Computed values

[PBEsol on r2SCAN+rVV10 geometries] rutile TiO2 with 2 Al for Ti and 1 O vacancy in 16 formula units, lowest arrangement found, (101) film strained 50% of the way to the lattice of RuO2, space group P1, the ideal rutile cell's axes (remark: not checked against measurements; the rutile cell can't hold a distortion that may lower it; for one orientation of the dopants): mean Born dynamical charge of aluminum in the a direction = 3.94 e, mean aluminum dynamical effective charge along the b axis = 3.90 e, mean cc component of the Born effective charge tensor of Al = 3.46 e, mean Born dynamical charge of titanium in the a direction = 5.58 e, mean titanium dynamical effective charge along the b axis = 5.48 e, mean cc component of the Born effective charge tensor of Ti = 7.11 e
[PBEsol on r2SCAN+rVV10 geometries] TiO2:Al,F (rutile, 1 Al_Ti + 1 F_O in 8 f.u.), lowest arrangement found, (101) film clamped to the lattice of RuO2, space group P1, the ideal rutile cell's axes (remark: not checked against measurements; for one orientation of the dopants): mean Born dynamical charge of aluminum in the a direction = 3.64 e, mean aluminum dynamical effective charge along the b axis = 3.55 e, mean cc component of the Born effective charge tensor of Al = 3.85 e, mean Born dynamical charge of titanium in the a direction = 5.97 e, mean titanium dynamical effective charge along the b axis = 5.73 e, mean cc component of the Born effective charge tensor of Ti = 6.90 e
[PBEsol on r2SCAN+rVV10 geometries] rutile TiO2 with 2 Al for Ti and 1 O vacancy in 8 formula units, lowest arrangement found, (101) film strained 50% of the way to the lattice of SnO2, space group P1, the ideal rutile cell's axes (remark: not checked against measurements): mean Born dynamical charge of aluminum in the a direction = 3.43 e, mean aluminum dynamical effective charge along the b axis = 3.47 e, mean cc component of the Born effective charge tensor of Al = 3.55 e, mean Born dynamical charge of titanium in the a direction = 4.92 e, mean titanium dynamical effective charge along the b axis = 4.95 e, mean cc component of the Born effective charge tensor of Ti = 6.33 e